When the Ba₂Sr₃InAl₅ (0001) surface in P6̄m2 (terminated by half a plane of Ba, with SrIn beneath) is calculated with r²SCAN, the work function is 2.22 eV. When the O vacancy in AlTaO₄ in C2/m (site multiplicity 4, Wyckoff letter i, coordinates 0.14, 0, 0.03) is calculated with r2SCAN with HSE06 band edges (remark: further charges may be stable), the transition level above valence band (+2/+1) is 3.87 eV, the transition level below conduction band (+2/+1) is 1.88 eV, the transition level above valence band (+1/0) is 4.20 eV, the transition level below conduction band (+1/0) is 1.54 eV, the transition level above valence band (0/-1) is 5.10 eV and the transition level below conduction band (0/-1) is 0.65 eV.